First-principles data

## pristine RuAl (110) facet, surface Ru atom (bonded to 6 Al and 4 Ru, and to F of the adsorbate; 0.1 Å above the adsorbate-free surface's top heavy atom) beside intact adsorbed CF3, at a coverage of 1.00/nm²
r2SCAN ΔSCF on r2SCAN+rVV10 geometries results
remark: its lab check passed, but had no case like this; at best metastable, as a reacted form is lower
Ru 3d5/2 core-level shift with respect to the substrate line: -0.06 eV
initial-state contribution to the Ru 3d5/2 core-level shift relative to the substrate peak: 0.08 eV
Ru 3d5/2 core-level shift from the substrate line (final-state part only): -0.14 eV